When ScAl2Ga2N5 [I-4m2] (+1% biaxial strain in the (001) plane) is calculated with HSE06+BSE, the electron–hole binding energy of the lowest direct excitonic state is 0.296 eV and the 589 nm refractive index with excitonic contributions included is 2.347.
We ran HSE06+BSE on delafossite YCuO2 [R-3m] (+3% biaxial strain in the (0001) plane) and found that its electron–hole binding energy of the lowest direct excitonic state is 0.930 eV, its energy of the lowest optically active exciton is 3.365 eV and its 589 nm refractive index with excitonic contributions included is 2.355.
When C6H11NO2 [P-1] (+1.5% uniaxial strain along [010]) is calculated with HSE06+BSE (remark: doubtful: a label or description may not fit the structure that was computed), the electron–hole binding energy of the lowest direct excitonic state is 3.242 eV.
We ran HSE06+BSE on CdB2O4 [I4/m] and found that its electron–hole binding energy of the lowest direct excitonic state is 0.737 eV and its 589 nm refractive index with excitonic contributions included is 1.846.